First-principles data

* Cd$_2$SSe (Pm), neutral sulfur-site vacancy (V$_\text{S}$) (site 4 of 4), 32-atom cell, μ$_i$ = μ$_i$(pure element): DFT-PBE formation energy 2.54 eV
* Sn$_2$GeSi (P$\bar{4}$m2), neutral silicon on the germanium site (Si$_\text{Ge}$), 32-atom cell, μ$_i$ = μ$_i$(pure element): DFT-r2SCAN formation energy 0.22 eV